{"compound": "rhombohedral Fe9 Hf2 Sc1", "space_group": "R-3m, no. 166", "system": "point defect Hf_Fe^0 (site 2 of 3), 36 atoms/cell", "method": "r²SCAN", "DOS near EF (about ±0.4 eV) [states/eV per atom]": 0.539, "spin polarisation in the vicinity of the Fermi level [%]": -19.76, "total spin moment per cell [μB]": 49.99, "largest atomic spin magnetic moment [μB]": 2.630}
{"compound": "orthorhombic In2 Se1", "space_group": "Cmcm, no. 63", "method": "r²SCAN", "cell length a [Å]": 4.122, "unit-cell edge length b [Å]": 12.82, "unit-cell parameter c [Å]": 6.093, "density [g/cm³]": 6.366, "avg. NN distance rNN [Å]": 2.885, "minimum distance between any two atoms [Å]": 2.870, "experiment": "In2 Se1 (phase not stated): density = 6.17 g/cm³"}
{"compound": "monoclinic C5 Ta2 Zr3", "space_group": "C2/m, no. 12", "system": "(100)-oriented surface, 9.3 Å thick film", "method": "r²SCAN", "DOS near EF (about ±0.2 eV) [states/eV per atom]": 0.500}
{"compound": "tetragonal Br4 Li1 Mn1 Na1", "space_group": "I-4, no. 82", "method": "r²SCAN", "V/N [Å3/atom]": 32.3}
{"compound": "monoclinic At1 Cl5 La2", "space_group": "Pm, no. 6", "system": "point defect Cl_At^0, supercell size: 32 atoms, reference: pure elements", "method": "HSE06", "remark": "doubtful: this method may have relaxed the cell to another structure than the given one", "formation energy E_f [eV]": -0.90}
{"compound": "SrI4", "space_group": "P-1", "system": "neutral I vacancy (next to 2 I and 1 Sr), 30-atom cell", "method": "r²SCAN", "remark": "doubtful: the moment doesn't fit the electron count, so bands are partly filled on this k-mesh", "total spin moment per cell [μB]": 0.891, "largest atomic spin magnetic moment [μB]": 0.238}
{"compound": "monoclinic Ga2 Sr5", "space_group": "C2/c, no. 15", "system": "(100)-oriented surface, 9.0 Å thick film", "method": "r²SCAN", "workfunction [eV]": 2.39}
{"compound": "MgCd3Se4", "space_group": "P3m1", "system": "S substituting for Se (site 1 of 4), 1 in 16", "method": "r2SCAN+D4", "calculated largest eigenvalue gap in the neighborhood of the Fermi level [eV]": 1.490, "calculated E_gap (HOMO-LUMO) [eV]": 1.490}
{"compound": "tetragonal Nb2 Ti3", "space_group": "I4/mmm, no. 139", "system": "point defect H_i^0, Nb-rich limit, 25-atom supercell", "method": "PET-OMAD-S (machine-learned potential)", "formation energy E_f [eV]": -0.64}
{"compound": "Sc3Cu2", "space_group": "P4/mmm", "system": "(101) surface, 12.6 Å film", "method": "r²SCAN", "calculated energy gap [eV]": 0.00}
{"compound": "Nb1 Pt3", "system": "(100)-oriented film, ca. 9 Å thick, outermost platinum exchanged for palladium", "method": "PBEsol", "avg. NN distance rNN [Å]": 2.672, "distance between the outermost atomic planes [Å]": 6.854, "dNN between a substituted site and the rest of the film [Å]": 2.713}
{"compound": "Ta3WS6Se2", "space_group": "Imm2", "method": "r2SCAN+rVV10+SOC", "DOS near EF (about ±0.4 eV) [states/eV per atom]": 0.470}